DFT results

Compound  Case  Functional  Shortest bond length from Ce to the ligand's alcohol OH [Å]  Longest bond length from Ce to the ligand's alcohol OH [Å]  Bond length from Ce to the ligand's amine N [Å]  Shortest bond length from Ce to water [Å]  Longest bond length from Ce to water [Å]
Ce(C6H15NO3)(H2O)5³⁺ (aq)  capped square antiprismatic, doublet, ligand bound by 3 alcohol OH and 1 amine N, protonated at coordinated alcohol O ×3; ligand, in any protonation state: triethanolamine  B3LYP-D4/C-PCM with no outer waters  2.528  2.579  2.815  2.593  2.623